First-principles data

| formula | space group | system | theory | remark | result |
|---|---|---|---|---|---|
| wurtzite GaN | P6_3mc | complex formed by fluorine on the nitrogen site and phosphorus on the nitrogen site, in its lowest form at each charge | DD-r2SCAN | not checked against measurements | lowest principal elastic dipole moment at charge 0 (positive sign: defect expands the lattice) 13.9 eV; middle principal value of the elastic dipole tensor P_ij at q = 0 (positive = expands the crystal) 27.8 eV; elastic dipole tensor, max. principal value (q = 0, > 0 for expansion) 33.8 eV |
| wurtzite AlN | P6_3mc | antimony on the nitrogen site, in its lowest form at each charge | DD-r2SCAN | not checked against measurements | lowest principal elastic dipole moment at charge 0 (positive sign: defect expands the lattice) 30.8 eV; middle principal value of the elastic dipole tensor P_ij at q = 0 (positive = expands the crystal) 34.3 eV; elastic dipole tensor, max. principal value (q = 0, > 0 for expansion) 34.3 eV |
| m-HfO2 | - | rhenium on the hafnium site, in its lowest form at each charge | r²SCAN | the supercell may bias an open shell's anisotropy; not checked against measurements | lowest principal elastic dipole moment at charge 0 (positive sign: defect expands the lattice) -7.0 eV; middle principal value of the elastic dipole tensor P_ij at q = 0 (positive = expands the crystal) 0.1 eV; elastic dipole tensor, max. principal value (q = 0, > 0 for expansion) 4.3 eV |
| monoclinic ZrO2 | P2_1/c | lithium on the zirconium site, in its lowest form at each charge | HSE | a doubtful state; the supercell may bias an open shell's anisotropy; not checked against measurements | lowest principal elastic dipole moment at charge 0 (positive sign: defect expands the lattice) -2.4 eV; middle principal value of the elastic dipole tensor P_ij at q = 0 (positive = expands the crystal) 1.1 eV; elastic dipole tensor, max. principal value (q = 0, > 0 for expansion) 8.0 eV |
| 4H-SiC | - | complex formed by boron on the silicon site and fluorine on the carbon site, in its lowest form at each charge | DD-r2SCAN | not checked against measurements | lowest principal elastic dipole moment at charge 0 (positive sign: defect expands the lattice) -19.4 eV; middle principal value of the elastic dipole tensor P_ij at q = 0 (positive = expands the crystal) 5.9 eV; elastic dipole tensor, max. principal value (q = 0, > 0 for expansion) 8.0 eV |
| bixbyite In2O3 | - | complex formed by carbon on the oxygen site and fluorine on the oxygen site, in its lowest form at each charge | HSE | not checked against measurements | lowest diagonal component of the elastic dipole tensor in its principal axes, for charge state +1 and a Fermi level at the valence band edge (positive if it swells the crystal) -0.1 eV; intermediate principal double-force moment of the defect (elastic dipole, positive = expansive), charge +1, Fermi level at the top of the valence band 5.9 eV; maximum eigenvalue of the elastic dipole tensor P_ij for q = +1 and E_F = E_VBM (positive = expansive) 18.4 eV |
| cubic Sc2O3 | Ia-3 | complex formed by nitrogen on the oxygen site and an oxygen monovacancy, in the lowest form on its migration path | HSE | a rival form or path lies close; not checked against measurements | lowest diagonal component of the elastic dipole tensor in its principal axes, for charge state +1 and a Fermi level at the valence band edge (positive if it swells the crystal) 0.1 eV; intermediate principal double-force moment of the defect (elastic dipole, positive = expansive), charge +1, Fermi level at the top of the valence band 6.0 eV; maximum eigenvalue of the elastic dipole tensor P_ij for q = +1 and E_F = E_VBM (positive = expansive) 6.8 eV |
| hexagonal La2O3 | P-3m1 | oxygen monovacancy, in its lowest form at each charge | r²SCAN | not checked against measurements | lowest diagonal component of the elastic dipole tensor in its principal axes, for charge state +2 and a Fermi level at the valence band edge (positive if it swells the crystal) -0.5 eV; intermediate principal double-force moment of the defect (elastic dipole, positive = expansive), charge +2, Fermi level at the top of the valence band -0.5 eV; maximum eigenvalue of the elastic dipole tensor P_ij for q = +2 and E_F = E_VBM (positive = expansive) 4.3 eV |
| InGaZnO4 | P2/m | Li on Zn's site next to Li on Zn's site, with its cations ordered, in its lowest form at each charge | HSE | the supercell may bias an open shell's anisotropy; not checked against measurements | lowest diagonal component of the elastic dipole tensor in its principal axes, for charge state -1 and a Fermi level at the valence band edge (positive if it swells the crystal) -5.8 eV; intermediate principal double-force moment of the defect (elastic dipole, positive = expansive), charge -1, Fermi level at the top of the valence band -2.9 eV; maximum eigenvalue of the elastic dipole tensor P_ij for q = -1 and E_F = E_VBM (positive = expansive) -2.2 eV |
| CaF2 | Fm-3m | complex formed by copper on the calcium site and a calcium monovacancy, in the lowest form on its migration path | HSE | a rival form or path lies close; the supercell may bias an open shell's anisotropy; not checked against measurements | lowest diagonal component of the elastic dipole tensor in its principal axes, for charge state -2 and a Fermi level at the valence band edge (positive if it swells the crystal) 4.7 eV; intermediate principal double-force moment of the defect (elastic dipole, positive = expansive), charge -2, Fermi level at the top of the valence band 5.2 eV; maximum eigenvalue of the elastic dipole tensor P_ij for q = -2 and E_F = E_VBM (positive = expansive) 12.2 eV |
| rutile GeO2 | - | oxygen monovacancy, in its lowest form at each charge | HSE | not checked against measurements | lowest principal elastic dipole moment at charge 0 (positive sign: defect expands the lattice) -5.4 eV; middle principal value of the elastic dipole tensor P_ij at q = 0 (positive = expands the crystal) 4.8 eV; elastic dipole tensor, max. principal value (q = 0, > 0 for expansion) 5.0 eV |
| tetragonal MoSi2 | - | yttrium on the molybdenum site | RPBE | not checked against measurements | minimum principal component of the elastic dipole tensor (positive = expansive) 15.8 eV; second-largest principal component of the elastic dipole tensor (positive if the defect expands the lattice) 15.8 eV; largest principal value of the elastic dipole tensor (positive for lattice expansion) 24.1 eV |
| beta-Ga2O3 | C2/m | complex formed by carbon on the oxygen site and an oxygen monovacancy, in the lowest form on its migration path | HSE | a rival form or path lies close; not checked against measurements | lowest principal elastic dipole moment at charge 0 (positive sign: defect expands the lattice) 10.0 eV; middle principal value of the elastic dipole tensor P_ij at q = 0 (positive = expands the crystal) 10.5 eV; elastic dipole tensor, max. principal value (q = 0, > 0 for expansion) 13.7 eV |
| zincblende AlAs | - | oxygen on the arsenic site, in its lowest form at each charge | r²SCAN | not checked against measurements | lowest principal elastic dipole moment at charge 0 (positive sign: defect expands the lattice) -14.8 eV; middle principal value of the elastic dipole tensor P_ij at q = 0 (positive = expands the crystal) -14.8 eV; elastic dipole tensor, max. principal value (q = 0, > 0 for expansion) -1.3 eV |
| zincblende Si0.5Ge0.5 | - | ruthenium on the silicon site, an ordered alloy, in its lowest form at each charge | r²SCAN | the same atoms are lower as another defect; not checked against measurements | lowest diagonal component of the elastic dipole tensor in its principal axes, for charge state -1 and a Fermi level at the valence band edge (positive if it swells the crystal) -2.6 eV; intermediate principal double-force moment of the defect (elastic dipole, positive = expansive), charge -1, Fermi level at the top of the valence band -2.2 eV; maximum eigenvalue of the elastic dipole tensor P_ij for q = -1 and E_F = E_VBM (positive = expansive) 4.6 eV |
| β-Si3N4 | - | complex formed by carbon on the silicon site and phosphorus on the silicon site, in its lowest form at each charge | DD-r2SCAN | not checked against measurements | lowest diagonal component of the elastic dipole tensor in its principal axes, for charge state +1 and a Fermi level at the valence band edge (positive if it swells the crystal) -26.2 eV; intermediate principal double-force moment of the defect (elastic dipole, positive = expansive), charge +1, Fermi level at the top of the valence band -14.9 eV; maximum eigenvalue of the elastic dipole tensor P_ij for q = +1 and E_F = E_VBM (positive = expansive) 0.2 eV |